Computed values

Calculations on AlTi (space group P4/mmm) (L1₀ lattice, pulled along [110], remaining stresses relaxed) with RPBE (remark: past the first instability in r2SCAN) yield a true tensile stress at 7.5% strain of 7.69 GPa, a true tensile stress at 10% strain of 8.88 GPa, a true tensile stress at 12.5% strain of 9.59 GPa, a true tensile stress at 13.8% strain of 9.68 GPa, a true tensile stress at 15% strain of 9.59 GPa and a true tensile stress at 15.6% strain of 9.44 GPa.
With DFT (PBEsol), we obtain for ScAl3 (space group Pm-3m) (L1_2 structure, at 4 GPa hydrostatic pressure, uniaxial tension along [100], other stresses relaxed, stress and strain measured from the pressurized state) (remark: past the first instability in r2SCAN) a true tensile stress at 30% strain of 22.0 GPa, a true tensile stress at 32.5% strain of 21.9 GPa, a true tensile stress at 35% strain of 21.8 GPa, a true tensile stress at 37.5% strain of 21.8 GPa, a true tensile stress at 40% strain of 21.8 GPa and a true tensile stress at 42.5% strain of 21.9 GPa.
With RPBE, we obtain for an ordered alloy with W substituting for 1 of 16 Mo atoms in Mo (space group Im-3m) (charge-neutral Mo15W cell with Pm-3m symmetry, uniaxial tensile loading along [100], all other stress components relaxed to zero) a true tensile stress at 1% strain of 3.78 GPa, a true tensile stress at 2.5% strain of 8.92 GPa, a true tensile stress at 5% strain of 16.2 GPa, a true tensile stress at 7.5% strain of 21.9 GPa, a true tensile stress at 10% strain of 25.8 GPa and a true tensile stress at 11.2% strain of 26.9 GPa.
With DFT (r2SCAN), we obtain for BN (space group P6_3mc) (WZ, [2-1-10] tension, other σ_ij = 0) a true tensile stress at 1% strain of 9.21 GPa, a true tensile stress at 2.5% strain of 21.9 GPa, a true tensile stress at 5% strain of 40.3 GPa, a true tensile stress at 7.5% strain of 55.5 GPa, a true tensile stress at 10% strain of 67.7 GPa and a true tensile stress at 12.5% strain of 77.3 GPa.